α-cristobalite SiO2(101) slab with single (Q3) silanols at a coverage of 4.9 nm⁻², surface O atom (bonded to Si, and to Ru of the adsorbate; 0.4 Å below the adsorbate-free surface's top heavy atom) beside the adsorbed product of the step O-Ru(C5H5)* + HCOOH → O-Ru(O2CH)* + CpH (earlier: RuCp2 binds at O-H and loses Cp as CpH), adsorption density 0.61 nm⁻² | r2SCAN+rVV10 (remark: the product may have lower forms) | r(O-Si) 1.61 Å | d(O–Ru_ads) 1.95 Å
cyclic CH2CH2CH2CHCH adsorbed on the Rh(100) surface | detailed balance with unit sticking on rev-vdW-DF2 (remark: this method missed its lab check on binding energies) | log10(k_des/s⁻¹) at 200 °C 0.5 | log10(k_des/s⁻¹) at 300 °C 3.4 | log10(k_des/s⁻¹) at 400 °C 5.5
a-GaZnO (Ga:Zn = 2:1), Zn atom (neighbours O at 1.89, 1.93 and 1.96 Å; nearest metal Zn at 2.90 Å; 2.07 Å from the defect) at an O vacancy (charge +1; the missing O was bonded to 2 Ga and 1 Zn; nearest metals Ga at 1.7 Å, Ga at 1.7 Å, Zn at 2.1 Å, Zn at 3.6 Å and Zn at 3.8 Å) | HSE06 on r2SCAN geometries (remark: a learned potential made the glass; this form is never the stable one in HSE06) | l = 0 component of the spin population in the atom's PAW augmentation sphere 0.000 electrons | p-electron spin moment of the atom within its PAW sphere 0.008 electrons | net spin of d character in the atom's projector augmented-wave sphere 0.010 electrons
(-111) HfF4, ligand transfer F* + Si(CH3)4 → CH3* + SiF(CH3)3, which hands CH3 to a top Hf atom (originally bonded to 6 F), 1.78 nm² surface cell | ωB97M-V//r2SCAN+rVV10 (remark: not checked against measurements) | adsorption energy E_ads prior to reaction, with negative values for exothermic adsorption -0.46 eV | energy change of reaction, separated reactants to products after desorption 0.64 eV | energy change from the separated reactants to the products as adsorbed, desorption not included -0.01 eV | desorption energy (E_des) of the gas-phase product 0.65 eV
orthorhombic (Pca2_1) Hf0.5Zr0.5O2(001) ferroelectric capacitor with O-terminated RuO2(100) electrodes at zero bias, 8 cation planes thick, ordered alloy, rutile RuO2 strained to fit the film, abrupt single-domain model, polarization counted from cubic fluorite, with 1/2 O added for each outermost cation at its top interface, polarized away from the top interface | spin-polarized r2SCAN+rVV10 on geometries relaxed without spin (remark: not checked against measurements; the film became distorted at an interface; the reference film became distorted at an interface; includes any change in the interface's reconstruction) | relative formation energy ΔE_f (stoichiometric interface as zero, O2 reservoir at 0 K, uncorrected) 0.58 eV per O added
the reaction HI* → H* + I* on Ru(0001) precovered with 6.9 CH3 per nm², 1.02 nm² cell | optB88-vdW//rev-vdW-DF2 (remark: the same calculation in rev-vdW-DF2 missed its lab check on clean surfaces' barriers; the saddle has no imaginary mode on a rigid slab; any barrier to entering the layer is left out; the saddle is mainly another motion than the bond's breaking) | apparent activation barrier, referenced to the gas-phase reactant -0.12 eV
uncovered (100) face of Si0.5Ge0.5, reconstructed into asymmetric dimers with primitive (2×2) periodicity, C atom (in C2H6Ga; bonded to 3 H and Ga; one of 2 alike) of reacted GaMe3 (split into C2H6Ga (on Ge) and CH3 (on Si)), adsorption density 0.82 nm⁻² | r2SCAN on r2SCAN+rVV10 geometries (remark: one random arrangement of the alloy; other products may be lower) | ground-state partial charge on C from Bader analysis -0.44 e | atoms-in-molecules (AIM) charge on C with the core vacancy present and its charge counted -1.24 e | change in adsorbate Bader electron population from the ground state to the core-hole state (overestimates electron transfer) 0.35 | spread of the C 1s initial-state shifts across like atoms (highest minus lowest) 0.06 eV
second saddle point on the path by which water cleaves the Si–Ge bond of the SiGe model compound SiH2(GeH3)-GeH3 in aqueous solution, 4 further explicit waters, in pure water, direct path with no adduct; at this point: 2 H transfers | B3LYP-D4/C-PCM | Si-Ge bond distance (bond to the leaving group) 4.185 Å | modulus of the imaginary frequency ω_i 1187 cm-1
H/GaN(0001), reaction Zn(C2H5)2(g) + H* → ZnC2H5* + C2H6(g) (exchange with a surface group; the molecule's C atom bonds to the surface group's H atom, and the rest of the molecule stays on the surface) at a surface Ga atom, H-covered to 0.75 monolayer, 1.05 nm² periodic surface cell | r2SCAN+rVV10 | ZPE shift of the initial-state adsorption energy (before reaction) 0.02 eV | change in zero-point energy from the separated reactants to the separated products 0.10 eV
Nb (niobium metal) in Im-3m, substrate-free layer, 1.17 nm thick, parallel to the (110) plane, 5-atomic-layer slab, ordered N adsorption on the top side at a coverage of 6.4 × 10¹⁴ atoms/cm², conduction along [001] at 300 K | RPBE on rescaled r2SCAN geometries (remark: not checked against measurements; functionals differ widely on its moments) | ballistic conductance per unit width at E − E_F = -0.2 eV 20.0 G₀/nm | ballistic conductance per unit width at E − E_F = -0.1 eV 20.3 G₀/nm | ballistic conductance per unit width at E − E_F = +0.1 eV 18.8 G₀/nm | ballistic conductance per unit width at E − E_F = +0.2 eV 17.9 G₀/nm
diamond-cubic Ge in Fd-3m, Cu on Ge's site, at the measured lattice, charge 0, spin 1/2, about Cs symmetry | PBEsol on HSE06 geometries (remark: probably depends on the cell's size; sensitive to the k-mesh) | summed spin population Σρ(Cu) 0.10 electrons | summed spin population Σρ(Ge) 0.90 electrons
a-GaZnO (Ga:Zn = 1:1), O atom (bonded to 2 Ga and 1 Zn; 3.31 Å from the defect) at interstitial H (charge -1; as a hydroxyl; nearest metals Zn at 2.4 Å, Zn at 2.5 Å, Ga at 2.6 Å, Ga at 2.8 Å and Zn at 3.0 Å) | LAK on r2SCAN geometries (remark: such values missed their lab check; a learned potential made the glass; metals trap two of the electrons; includes a lasting rearrangement of the glass) | ¹⁷O quadrupole coupling constant (C_Q) 4.56 MHz
uncovered (111) face of copper, C atom (bonded to O and Ni, and to Cu of the surface; one of 3 alike) of intact adsorbed Ni(CO)4, adsorption density 1.14 nm⁻² | r2SCAN+rVV10 | r(C-O) 1.16 Å | r(C-Ni) 1.95 Å | d(C–Cu_surf) 1.95 Å | z coordinate relative to the highest non-hydrogen atom of the slab without adsorbate 2.0 Å
(0001)-oriented α-Al2O3 with its surface hydroxylated to 15.3 bridging OH per nm², C atom (bonded to 3 H and O; one of 3 alike) of intact adsorbed Al(OMe)3, adsorption density 0.73 nm⁻² | PBEsol ΔSCF on r2SCAN+rVV10 geometries (remark: its lab check passed, but had no case like this) | C 1s binding energy (referenced to the vacuum level of the adsorbate-free surface, calibrated to one measured line) 290.97 eV
Si–Si bond rupture in aqueous medium with HF as the etching species (silicon represented by the cluster SiF3–SiH2F), microsolvated by 3 extra waters, 1 mol/L etchant, associative route, not the most favorable path found | PBE0-D3(BJ)/SMD//B3LYP-D4 (remark: this method missed its lab check) | activation free energy at 25 °C (largest rise from the reactants or any earlier minimum) 112.3 kJ/mol
a-InGaZnO (In:Ga:Zn = 1:3:6), O atom (bonded to 1 Ga and 2 Zn; 3.30 Å from the defect) at an O vacancy (charge 0; the missing O was bonded to 1 Ga and 3 Zn; nearest metals Ga at 1.6 Å, Zn at 1.7 Å, Zn at 1.8 Å, Zn at 2.7 Å and Zn at 3.0 Å) | DFT (r2SCAN) (remark: not checked against measurements; a learned potential made the glass; with the core hole its sign may differ) | O 1s binding energy shift in the initial-state approximation, relative to the O mean in the pristine film -0.28 eV | initial-state ΔBE(O 1s) vs. the same atom without the defect -0.04 eV
aqueous [Bi(HSO4)(H2O)7]²⁺, dodecahedral, singlet, ligand bound by 1 sulfuryl O, protonated at sulfuryl O; ligand, in any protonation state: sulfate | B3LYP-D4/C-PCM with no outer waters | r(O–H) for the most positive H 0.973 Å | vibrational ZPE 524.7 kJ/mol | CN of Bi 8
wurtzite AlN with 8.33% Mg and 8.33% Hf on the cation sublattice, (0001) film biaxially strained by -1%, one Al40Mg4Hf4N48 SQS, P reversal in 48 f.u., lowest path found, path unconstrained | DFT (r2SCAN) (remark: not checked against measurements) | ferroelectric switching barrier 84.7 meV per formula unit
a-InGaZnO (In:Ga:Zn = 5:1:3), Zn atom (bonded to 4 O; 3.90 Å from the defect) at an O vacancy with one H 3.0 Å away (charge -1; as H on metal; the missing O was bonded to 1 Ga and 2 Zn; the metals nearest to the vacant site are Ga at 1.6 Å, Zn at 1.7 Å, Zn at 2.0 Å, Zn at 3.0 Å and Zn at 3.2 Å) | HSE06 on r2SCAN geometries (remark: such values missed their lab check; a learned potential made the glass; it may ionize in a larger cell; metals trap two of the electrons, and in HSE06 such forms are almost never as stable as charge +1) | ⁶⁷Zn NMR quadrupolar coupling parameter C_Q 23.3 MHz
w-aluminum nitride, Ti-for-Al substitution paired with an O-for-N substitution, charge +1, spin 1/2, about Cs symmetry, nucleus: Al with 4 N at 1.87 to 1.91 Å, 2.98 Å from the atom with the most spin, mean of 2 alike | PBEsol on HSE06 geometries (remark: the isotropic part lacks core polarization) | isotropic ²⁷Al HFCC 4.33 MHz | ²⁷Al dipolar hyperfine coupling b (A_∥ = a_iso + 2b) 0.61 MHz
4H-silicon carbide in P63mc, Mg-for-Si substitution paired with a Ge-for-Si substitution, Si_h–Si_k site pair, M(q = -1) = 1 μ_B, M(q = -2) = 0 μ_B | hybrid DFT (HSE06) (remark: the pair isn't bound at some charges; such energies were too low in their lab check) | vertical optical emission energy, conduction band to defect, charge -1 before capture 1.54 eV | vertical defect-to-conduction-band transition energy, initial charge -2 2.27 eV | vertical emission energy for radiative hole capture at charge state -2 0.87 eV | vertical photoionisation energy for hole release from charge state -1 1.60 eV
indium aluminum phosphide InAl3P4 in P-43m, Ir-for-In substitution, alloy with ordered site occupancies | hybrid DFT (HSE06) (remark: spin-orbit coupling matters here, and is left out; less sure for a partly filled d or f shell; the host's gap may be too narrow) | (+1/+2) charge transition level above the VBM 0.31 eV | (+1/+2) charge transition level below the CBM 2.09 eV | (0/+1) charge transition level above the VBM 0.95 eV | (0/+1) charge transition level below the CBM 1.45 eV | (−1/0) charge transition level above the VBM 1.40 eV | (−1/0) charge transition level below the CBM 1.01 eV
3C-gallium(III) phosphide, S-for-P substitution paired with a N-for-P substitution, charge 0, spin 1/2, about Cs symmetry, nucleus: Ga with 4 P at 2.36 to 2.37 Å, 7.33 Å from the atom with the most spin | DD-PBE0 on HSE06 geometries (remark: this charge is never the stable one; rough, as it's sensitive to the k-mesh; the isotropic part lacks core polarization) | A_iso(⁶⁹Ga) 95.6 MHz | axial hyperfine coupling constant b of ⁶⁹Ga (with A∥ = a + 2b) 2.20 MHz
diamond cubic Si in Fd-3m, Au on Si's site next to interstitial Li, charge 0, spin 1, about C3v symmetry | hybrid DFT (HSE06) (remark: the ground state is unsure) | summed spin population Σρ(Au) 0.35 electrons | summed spin population Σρ(Li) 0.03 electrons | summed spin population Σρ(Si) 1.62 electrons